Cr3Si-type Mo3Pt
functional: LAK
near-Fermi-level density of states (DOS, window half-width ≈ 0.2 eV): 1.109 states/eV per atom